{"compound": "Cd4SeTeS2", "space_group": "Amm2", "system": "under biaxial strain of +0.8% in the (100) plane", "method": "DFT (LDA)", "strain energy E_s [meV per atom]": 0.941, "mean in-plane stress (negative in compression) [GPa]": 0.676}
{"compound": "SnAg2S2Te", "space_group": "Cmc2_1", "method": "MS0", "remark": "doubtful: it includes the strain energy of another functional's geometry", "heat of formation [eV/atom]": -0.17}